First-principles data

1. Nb₃N₂ (R-3c), (11-26) facet: DFT-r2SCAN γ_surf 2.51 J/m2
2. YGa₃N₄ (Cm), (10-1) facet: DFT-r2SCAN γ_surf 1.31 J/m2